monoclinic Ca3Al2As4 in C2/c / r2SCAN+rVV10 / formation energy from the elements: -1.15 eV per atom
orthorhombic Ba2MnTe3 in Pnma / r²SCAN / formation energy from the elements: -1.62 eV per atom